Simulation summary

| compound | symmetry | theory | formation energy from the elements [eV atom⁻¹] |
|---|---|---|---|
| CsInSnS4 | P-1 | GGA-PBE | -0.75 |